First-principles data

r2SCAN run on trigonal CNTa3 [P3m1] finished: volume = 12.6 Å³/atom
PBE run on rhombohedral Cl2INa [R-3m] finished: volume = 34.1 Å³/atom